formula & space group & theory & calculated E_gap [eV] \\
\hline
HgCN2 & P21/c & r²SCAN+D4 & 2.3 \\
Zn5BeSe4Br4 & P-42m, tetragonal & G0W0 with spin-orbit coupling & 4.1 \\